First-principles data

formula; system; method; remark; result
added helium atom in amorphous WSi2; average over simulation cells, zero-point energy not included; DFT-r2SCAN; "not checked against measurements; a most stable site has a host atom moved to another place, and a lower one may have been missed; a learned potential made the glass"; solution energy of helium at the most stable site per atom, w.r.t. He gas 1.19 eV
added carbon atom in amorphous Ti35Si22N43; one cell, ground-state site, nearest neighbors Ti at 2.04, 2.11, 2.11, 2.12, 2.15 and 2.18 Å, without ZPE correction; DFT-r2SCAN; "not checked against measurements; a site's energy may be too low, if the glass itself settled; a most stable site has a host atom moved to another place, and a lower one may have been missed; a learned potential made the glass"; ΔE_sol per atom at the most stable site, referenced to diamond -0.96 eV